{"formula": "orthorhombic Ba2PtO3", "sg": "#71", "case": "positive charge carriers (holes)", "xc": "HSE06+SOC", "thermopower S with 1e+18 carriers/cm³ at 900 K [μV/K]": 758, "thermopower S with 1e+19 carriers/cm³ at 900 K [μV/K]": 560, "thermopower S with 1e+20 carriers/cm³ at 900 K [μV/K]": 362, "thermopower S with 1e+21 carriers/cm³ at 900 K [μV/K]": 171}
{"formula": "LiMgAs", "sg": "F-43m", "case": "holes", "xc": "r²SCAN+SOC", "thermopower S with 1e+18 carriers/cm³ at 900 K [μV/K]": 713, "thermopower S with 1e+19 carriers/cm³ at 900 K [μV/K]": 516, "thermopower S with 1e+20 carriers/cm³ at 900 K [μV/K]": 322, "thermopower S with 1e+21 carriers/cm³ at 900 K [μV/K]": 155}
{"formula": "monoclinic BiAsTe3", "sg": "#11", "case": "free carriers (electrons)", "xc": "HSE06+SOC", "thermopower S with 1e+18 carriers/cm³ at 900 K [μV/K]": -91, "thermopower S with 1e+19 carriers/cm³ at 900 K [μV/K]": -144, "thermopower S with 1e+20 carriers/cm³ at 900 K [μV/K]": -210, "thermopower S with 1e+21 carriers/cm³ at 900 K [μV/K]": -59}
{"formula": "tetragonal strontium tungstate", "sg": "#125", "case": "positive charge carriers (holes)", "xc": "r²SCAN+SOC", "thermopower S with 1e+18 carriers/cm³ at 900 K [μV/K]": 876, "thermopower S with 1e+19 carriers/cm³ at 900 K [μV/K]": 678, "thermopower S with 1e+20 carriers/cm³ at 900 K [μV/K]": 479, "thermopower S with 1e+21 carriers/cm³ at 900 K [μV/K]": 279}
{"formula": "triclinic Rb4H4Te2O10·10H2O", "sg": "#2", "case": "free carriers (electrons)", "xc": "r²SCAN+SOC", "thermopower S with 1e+18 carriers/cm³ at 900 K [μV/K]": -615, "thermopower S with 1e+19 carriers/cm³ at 900 K [μV/K]": -417, "thermopower S with 1e+20 carriers/cm³ at 900 K [μV/K]": -225, "thermopower S with 1e+21 carriers/cm³ at 900 K [μV/K]": -58}
{"formula": "monoclinic KLYF", "sg": "#14", "case": "positive charge carriers (holes)", "xc": "HSE06+SOC", "remark": "The holes are so heavy that they may hop rather than move in bands, which the calculation assumes", "thermopower S with 1e+18 carriers/cm³ at 900 K [μV/K]": 861, "thermopower S with 1e+19 carriers/cm³ at 900 K [μV/K]": 663, "thermopower S with 1e+20 carriers/cm³ at 900 K [μV/K]": 464, "thermopower S with 1e+21 carriers/cm³ at 900 K [μV/K]": 265}
{"formula": "monoclinic sodium orthothioborate", "sg": "#15", "case": "free carriers (electrons)", "xc": "HSE06+SOC", "thermopower S with 1e+18 carriers/cm³ at 900 K [μV/K]": -764, "thermopower S with 1e+19 carriers/cm³ at 900 K [μV/K]": -566, "thermopower S with 1e+20 carriers/cm³ at 900 K [μV/K]": -368, "thermopower S with 1e+21 carriers/cm³ at 900 K [μV/K]": -174}
{"formula": "glaserite-type K3HoV2O8", "case": "free carriers (electrons)", "xc": "HSE06", "thermopower S with 1e+18 carriers/cm³ at 900 K [μV/K]": -762, "thermopower S with 1e+19 carriers/cm³ at 900 K [μV/K]": -564, "thermopower S with 1e+20 carriers/cm³ at 900 K [μV/K]": -367, "thermopower S with 1e+21 carriers/cm³ at 900 K [μV/K]": -178}